Computed values

According to DFT (r2SCAN), LiPd₂Tl in I4/mmm has a bulk modulus of 106 GPa.